First-principles data

Q: What does r2SCAN meta-GGA give for Sc3Zr3In2 intermetallic (space group R-3m, rhombohedral)?
A: The computed energy gap is 0.00 eV.

Task: estimate the r2SCAN meta-GGA result for the scandium rhenium oxide ScReO5 (space group Pnma, orthorhombic).
Answer: computed energy gap 1.76 eV